Computed values

- F on O's site in amorphous In-Ga-Zn oxide (In:Ga:Zn = 1:1:2), at an O site originally bonded to Ga at 1.86 Å, Ga at 1.88 Å, Zn at 1.99 Å: r2SCAN (remark: a learned potential made the glass; not checked against measurements; one site in one model; the ion has left its site, so it's more like an interstitial near a neutral vacancy; includes a lasting rearrangement of the glass) E<sub>CBM</sub> - E(+1/-1) -0.73 eV
- single F-for-O substitution in amorphous-phase Ga<sub>2</sub>O<sub>3</sub>, O site, originally CN = 3 with r(O–Ga) = 1.82, 1.87, 2.16 Å: HSE06 (relaxed in HSE06) (remark: a learned potential made the glass; not checked against measurements; one site in one model) E<sub>CBM</sub> - E(+1/-1) 0.02 eV
- interstitial O in amorphous InGaZnO4, at a site where it rests at charge 0 as a peroxide ion, with O bonded to Ga at 1.86 Å, Ga at 2.25 Å, and O bonded to Zn at 1.92 Å: HSE06 (relaxed in HSE06) (remark: a learned potential made the glass; not checked against measurements, and a related check on crystals missed; one site in one model; includes a lasting rearrangement of the glass) E<sub>CBM</sub> - E(0/-1) 1.25 eV, E<sub>CBM</sub> - E(-1/-2) 1.36 eV, E(0/-2) - E<sub>VBM</sub> 1.21 eV, E(0/-1) - E<sub>VBM</sub> 1.27 eV, E(-1/-2) - E<sub>VBM</sub> 1.15 eV
- single N-for-O substitution in amorphous-phase In<sub>2</sub>O<sub>3</sub>, O site originally coordinated by four In atoms at 2.06, 2.08, 2.19 and 2.24 Å: HSE06 (remark: a learned potential made the glass; not checked against measurements, and a related check on crystals missed; a single hole may be bound too weakly; one site in one model) E<sub>CBM</sub> - E(+1/0) 0.33 eV, E<sub>CBM</sub> - E(0/-1) 0.72 eV, E(+1/0) - E<sub>VBM</sub> 1.77 eV, E(0/-1) - E<sub>VBM</sub> 1.38 eV